DFT results

According to HSE06, B on Si's site next to a vacancy of N in beta-Si3N4 [P63/m] (remark: B_Si–v_N(-4) can rearrange into a lower defect; the host may rearrange around B_Si–v_N(-4); B_Si–v_N(-4) may not be converged; shallow levels aren't counted) has a most negative stable charge state of -4 e.
According to HSE06, the (011) surface of BiRhO3 [Pnma] (ending in half a plane of Rh over O and Bi, from the bulk band edges) has an electron affinity of 3.2 eV.
At the r²SCAN level, a (1 0 0)-oriented Ca3Ga5 surface [No. 63] (Ca3Ga5-terminated, with Ca3Ga5 beneath) shows a surface formation energy of 1.0 J/m^2.
At the r²SCAN level, a (0 0 1)-oriented Ba2SrPt surface [No. 52] (terminated by half a layer of Sr, with Pt beneath) shows a work function of 2.5 eV.